| formula | symmetry | functional | remark | mixing energy relative to NbIr3 and HfIr3 in the Pm-3m structure [meV/atom] |
|---|---|---|---|---|
| HfNb2Ir9 | P-3m1 | revTPSS | doubtful: it includes the strain energy of another functional's geometry | -14.76 |